First-principles data

Calculations on Bi2ClFO2 [P21/m, No. 11] with r²SCAN+rVV10 yield a density of 8.23 g/cm³, an energy above competing phases of 26 meV/atom and a cohesive energy of 3.90 eV/atom. With PBEsol against the same mixture, we obtain for CdNi3Zn2 [P4/mmm, No. 123] (compare: mixture) an energy in PBEsol above the mixture of its competing phases of 21 meV per atom. Calculations on Ga2Al4O9 [C2/c] (temperature: 300, bands: hse06, carriers: holes, doping: 19) with AMSET (r²SCAN's bands fitted to HSE06's, with spin-orbit coupling) yield a mobility of holes at 300 K by AMSET of 21 cm²/(V s), a mobility of holes at 300 K by AMSET along the second-best axis of 14 cm²/(V s), a share of polar phonons in the pure crystal's scattering of holes at 300 K of 96 %, a rate at which polar phonons scatter holes in the pure crystal at 300 K of 36.9 per ps, a mobility with 10¹⁹ holes per cm³ at 300 K by AMSET of 15 cm²/(V s) and a conductivity with 10¹⁹ holes per cm³ at 300 K by AMSET of 23 S/cm. With DFT-HSE06, we obtain for La2O4TeTh [P4/mmm, No. 123] a formation energy of -3.49 eV/atom. With DFT-r2SCAN, we obtain for LaLu5Pd4 [P4/mmm, No. 123] a net magnetic moment of 0.00 μB/atom. Calculations on Al4BaO8Pb [Imm2, No. 44] with DFT-HSE06 yield a net magnetic moment of 0.00 μB/atom. Calculations on Li5Cd3 [P63/mcm] with r²SCAN+rVV10 yield a formation energy of -0.14 eV/atom. With r²SCAN+rVV10, we obtain for CoCuSiTi [F-43m, No. 216] a volume of 11.9 Å³/atom. Calculations on SnTeZr [P4/nmm, No. 129] with DFT-PBEsol yield a logarithmic mean energy of the phonons that couple of 15.4 meV and a product of λ and the phonons' mean square energy of 38 meV². Calculations on Pr2Ni5B4 [C2/m] with DFT-r2SCAN yield a volume of 12.4 Å³/atom. Calculations on Th3Pd2 [R-3] with DFT-r2SCAN yield a density of 11.64 g/cm³, an energy above competing phases of 47 meV/atom, a cohesive energy of 5.77 eV/atom and a states at Fermi level of 0.95 per eV per atom. With DFT-HSE06, we obtain for TlAg3TiSe4 [P-43m] a calculated band gap of 2.17 eV.